Computed values

CdI2-type MgBr<sub>2</sub>, -1% biaxial strain in the (0001) plane
functional: PBE+D3(BJ)
calculated direct band gap: 4.516 eV
expt.: unstrained MgBr2 (P-3m1): band gap 8.2 eV

SbSe2F (space group P42/mmc)
functional: SevenNet-0 (machine-learned potential)
formation enthalpy: -0.27 eV/atom